{"formula": "In2B2PAs3(010)", "sg": "Cm", "case": "thickness t = 3.7 Å", "xc": "LDA", "EA [eV]": 4.19}